DFT results

When Ru(acac)2(CO)2 adsorbed on Ru(0001) precovered with 5.0 O per nm² (1.59 nm² cell, acac: acetylacetonate) is calculated with rev-vdW-DF2, the shortest Ru_ads–Ru_surf distance is 2.90 angstrom, the d$_{min}$(O–Ru), adsorbate O to surface Ru is 2.09 angstrom, the d$_{min}$(C–Ru), adsorbate C to surface Ru is 1.93 angstrom, the d$_{min}$(H–Ru), adsorbate H to surface Ru is 1.92 angstrom, the longest C-C bond length in the adsorbate is 1.50 angstrom and the longest Ru-O bond length in the adsorbate is 2.15 angstrom.

We ran r²SCAN on a Zn atom (neighbours O at 1.91, 1.99 and 2.00 Å; H at 1.62 Å; nearest metal In at 3.01 Å; 1.62 Å from the defect) at an O vacancy with one H 3.9 Å away (charge -1; as H on metal; the missing O was bonded to 2 In and 1 Zn; the metals nearest to the vacant site are Ga at 1.1 Å, Zn at 1.8 Å, Zn at 2.0 Å, In at 3.3 Å and Zn at 3.4 Å) in a-InGaZnO (In:Ga:Zn = 3:1:1) (remark: not checked against measurements; a learned potential made the glass; it may ionize in a larger cell; metals trap two of the electrons, and in HSE06 such forms are almost never as stable as charge +1; without the cell's charged background, about 0.2 eV higher per unit of positive charge; with the core hole its sign may differ) and found that its initial-state chemical shift of the Zn 1s binding energy from its mean in the defect-free film is 0.43 eV and its initial-state contribution to the Zn 1s binding energy shift, referenced to the same atom with no defect present is 0.40 eV.

When tetragonal P42/nmc Hf$_{0.5}$Zr$_{0.5}$O$_{2}$ with Al and Ta substituting 6.25% and 6.25% of the cations, respectively (clamped to the polar phase's (001) plane at +2% biaxial strain, in its own lowest orientation, one quasi-random Hf14Zr14Al2Ta2O64 cell) is calculated with PBEsol (remark: the same calculation in r2SCAN+rVV10 missed its lab check; the tetragonal cell is distorted, and is tetragonal only on average), the energy difference with respect to the film in the monoclinic phase is 85.0 meV per formula unit.

When the prereaction complex for the ligand exchange Mo(CH$_{3}$)$_{3}$F$_{3}$(g) + Al(CH$_{3}$)$_{3}$(g) → Mo(CH$_{3}$)$_{4}$F$_{2}$(g) + Al(CH$_{3}$)$_{2}$F(g) (singlet) is calculated with PBE0-D3(BJ)//ωB97X-D3(BJ) (remark: not checked against measurements), the relative enthalpy at 298 K (vs. separated reactants) is -64.3 kJ mol⁻¹.

When an adlayer of OH on Al/Cu-terminated η2-CuAl(001) (axes b < c < a) (1.23 nm² cell) is calculated with optB88-vdW//rev-vdW-DF2 (remark: not checked against measurements; the surface itself rearranges; may be far too high, as forms that rebuild the surface were set aside), the E$_{f}$ per adsorbate at 10.6 nm⁻² (average, referenced to H$_{2}$O(g) and H$_{2}$(g)) is -1.47 eV.

We ran r2SCAN on HSE06 geometries on Au on Si's site in 3C-SiC in F-43m (3C polytype, charge -2, spin 1/2, about Cs symmetry, nucleus: Si with 4 C at 1.84 to 1.91 Å, 1.84 Å from the atom with the most spin, mean of 2 alike) and found that its net unpaired spin inside the atomic Voronoi polyhedron is 0.010 electrons.

When initially bare α-quartz SiO2(0001), closed by siloxane bridges, after replacing 1.4 O per nm² by S (1.44 nm² cell) is calculated with r2SCAN+rVV10, the avg. Bader partial charge, added S on 2 Si is -1.44 e and the mean S-Si bond distance for added S coordinated to 2 Si is 2.076 angstrom.

We ran HSE06 ΔSCF on r2SCAN+rVV10 geometries on a Si atom (in Cl3Si; bonded to 3 Cl, and to Al of the surface) of the adsorbed product of the step Si2Cl6 → SiCl3* + SiCl3* (SiCl3 = trichlorosilyl) on bare AlN(10$\bar{1}$0) surface (coverage 1.08 per nm²) (remark: not checked against measurements; the product may have lower forms) and found that its Si 2p3/2 core-level shift (CLS) from the line of Si with bonds to 3 Cl and to Si in gas-phase Si$_{2}$Cl$_{6}$ is -1.97 eV.

We ran ωB97M-V/SMD//B3LYP-D4 on the first intermediate in the aqueous cleavage of the Si-P bond of SiH2(OH)-PH2 (a cluster model of phosphorus-doped silicon) by water (helped by NH3) (3 further explicit waters, etchant at 1 mol/L, associative path; at this point: adduct) and found that its Wiberg bond index of the Si–P bond to the leaving group is 0.70, its IAO charge on the central Si atom is 1.12 e and its intrinsic atomic orbital (IAO) charge of the departing phosphorus is -0.38 e.

When a Pt$_\text{i}$ center in monoclinic As$_{2}$Te$_{3}$ is calculated with HSE06 (remark: a lower state may be missing; a further charge may be stable; a charge may not be stable; this method missed its lab check), the highest thermodynamically stable charge state is 3 e and the lowest stable charge state is 0.00 e.

We ran r2SCAN+rVV10 on the initially bare anatase TiO$_{2}$(001) surface at an adsorbed HBr coverage of 0.8 nm⁻² (1.28 nm² cell) (remark: a rebuilt layer, which a real surface needn't reach; the starting surface has a lower form) and found that its no. of broken back bonds (whole cell) is 4.

We ran ωB97X-D3(BJ) on the gas-phase abstraction TS connecting the reactants Si(CH$_{3}$)$_{4}$ + CH$_{3}$ to the products Si(CH$_{2}$)(CH$_{3}$)$_{3}$ + CH$_{4}$ (doublet path) and found that its length of the C-H bond being cleaved is 1.32 angstrom, its MBO(C–H) for the breaking bond is 0.52, its length of the developing carbon–hydrogen bond is 1.38 angstrom and its C–H Mayer bond order (forming bond) is 0.51.